1. Ti at the symmetric tilt GB in hcp Ru with boundary plane (11-23) and tilt axis [1-100], 1.21 solute atoms per nm²: DFT (r2SCAN) (remark: this method missed its lab check) segregation energy at the most stable site, relative to the most stable site in bulk Ru (negative = bound) -0.82 eV